Simulation summary

Compound & Space group & System & Method & Remark & Overall reaction energy, normalised to the number of atoms removed [eV] \\
\hline
(010) surface of fluorinated β-Ga$_{2}$O$_{3}$, 11.6 F atoms/nm² & - & reaction Ga* + 3 F* + 2 Htfac(g) → Ga vacancy + GaF(tfac)2(g) + 2 HF(g) (tfac = trifluoroacetylacetonate) at a top Ga atom (originally bonded to 3 F and 2 O), 1.37 nm² slab cell & rev-vdW-DF2//r²SCAN+rVV10 & r2SCAN+rVV10 missed its lab check on which materials etch; the surface is metastable, as it has a lower form & 3.21 \\
chlorine-terminated m-HfO$_{2}$($\bar{1}$11) with a Cl surface density of 9.2 nm⁻² & - & reaction Hf* + 4 Cl* + H(Me2amd)(g) → Hf vacancy + HfCl3(Me2amd)(g) + HCl(g) (Me2amd = N,N'-dimethylacetamidinate) at a top Hf atom (originally bonded to 4 O and 3 Cl), 1.31 nm² slab cell & rev-vdW-DF2//r²SCAN+rVV10 & r2SCAN+rVV10 missed its lab check on which materials etch; includes the strain of a crowded layer; may include a rearrangement of the surface & 0.76 \\
NiO (100) surface, no adsorbates & - & reaction Ni* + 2 Hhfac(g) → Ni vacancy holding 2 H + Ni(hfac)2(g) at a top Ni atom (originally bonded to 5 O), 1.38 nm² slab cell & ωB97M-V//r²SCAN+rVV10 & r2SCAN+rVV10 missed its lab check on which materials etch; a structure isn't fully relaxed; another spin state is close in energy & 0.21 \\
fluorinated anatase TiO2(101), with 10.3 F per nm² & - & reaction Ti* + 4 F* + 4 Sn(acac)2(g) → Ti vacancy + Ti(acac)4(g) + 4 SnF(acac)(g) at a top Ti atom (originally bonded to 4 O and 2 F), 1.16 nm² cell & HSE06-D3(BJ)//r²SCAN+rVV10 & r2SCAN+rVV10 missed its lab check on which materials etch & 4.38 \\
(111) surface of copper with one adatom & - & reaction Cu* + 2 HCl(g) + 2 PMe3(g) → CuCl2(PMe3)2(g) + H2(g) at the added Cu atom (originally bonded to 3 Cu), 1.37 nm² slab cell & RPBE//r²SCAN+rVV10 & not checked against measurements & -1.62 \\
bulk solid NiCl$_{2}$ & R-3m & etch reaction NiCl2(s) + 2 PF3(g) → NiCl2(PF3)2(g) & rev-vdW-DF2//r²SCAN+rVV10 & only r2SCAN+rVV10 has a lab check's verdict & 0.17 \\
F-terminated α-Al$_{2}$O$_{3}$(0001) (10.2 F/nm²) & - & reaction Al* + 3 F* + SiI4(g) → Al vacancy + AlF2I(g) + SiFI3(g) at a top Al atom (originally bonded to 3 F and 3 O), 1.37 nm² cell of a rebuilt version of the surface & rev-vdW-DF2//r²SCAN+rVV10 & r2SCAN+rVV10 missed its lab check on which materials etch; the starting site has a lower form; the surface has many rebuilt forms, and lower ones may exist & 3.87 \\
MgCl$_{2}$(10$\bar{1}$4) facet & - & reaction Mg* + 2 Cl* + 2 CO(g) → Mg vacancy + MgCl2(CO)2(g) at a top Mg atom (originally bonded to 5 Cl), 1.56 nm² slab cell & ωB97M-V//r²SCAN+rVV10 & not checked against measurements & 2.62 \\
ZnF$_{2}$(110) facet & - & reaction Zn* + 2 F* + Hhfac(g) → Zn vacancy + ZnF(hfac)(g) + HF(g) at a top Zn atom (originally bonded to 5 F), 1.65 nm² slab cell & rev-vdW-DF2//r²SCAN+rVV10 & r2SCAN+rVV10 missed its lab check on which materials etch & 2.74 \\
HfF4(100) & - & reaction Hf* + 4 F* + 3 HBr(g) → Hf vacancy + HfFBr3(g) + 3 HF(g) at a top Hf atom (originally bonded to 6 F), 1.52 nm² cell & r²SCAN+rVV10 & this method missed its lab check on which materials etch & 4.20 \\
β-ZrF4(100) with one added ZrF4 unit & - & reaction Zr* + 4 F* + Ga(NMe2)3(g) → ZrF3(NMe2)(g) + GaF(NMe2)2(g) at the added Zr atom (originally bonded to 6 F), 1.54 nm² cell & HSE06-D3(BJ)//r²SCAN+rVV10 & r2SCAN+rVV10 missed its lab check on which materials etch & 2.01 \\
bulk AlF3 & R-3c & etch reaction AlF3(s) + 3 CH4(g) → Al(CH3)3(g) + 3 HF(g) & RPBE//r²SCAN+rVV10 & only r2SCAN+rVV10 has a lab check's verdict & 7.42 \\
fluorinated ZnO(10$\bar{1}$0) in the wurtzite structure, 11.9×10¹⁴ F/cm² & - & reaction Zn* + 2 F* + HCOOH(g) → Zn vacancy + ZnF(HCOO)(g) + HF(g) at a top Zn atom (originally bonded to 4 F and 1 O), 1.34 nm² slab cell & HSE06-D3(BJ)//r²SCAN+rVV10 & r2SCAN+rVV10 missed its lab check on which materials etch; the surface is metastable, as it has a lower form & 2.41 \\
LaF$_{3}$(0001) facet & - & reaction La* + 3 F* + 3 Al(CH3)3(g) → La vacancy + La(CH3)3(g) + 3 AlF(CH3)2(g) at a top La atom (originally bonded to 9 F), 1.33 nm² slab cell & r²SCAN+rVV10 & this method missed its lab check on which materials etch & 8.37 \\
non-crystalline HfF$_{4}$ & - & reaction Hf* + 4 F* + 2 Ga(NMe2)3(g) → Hf vacancy + HfF2(NMe2)2(g) + 2 GaF(NMe2)2(g) at a top Hf atom (originally bonded to 6 F), 1.39 nm² slab cell & ωB97M-V//r²SCAN+rVV10 & r2SCAN+rVV10 missed its lab check on which materials etch; one site of one small amorphous model & 3.91 \\
bulk solid SnF$_{4}$ & I4/mmm & etch reaction SnF4(s) + HCOOH(g) → SnF3(HCOO)(g) + HF(g) & RPBE//r²SCAN+rVV10 & only r2SCAN+rVV10 has a lab check's verdict & 0.27 \\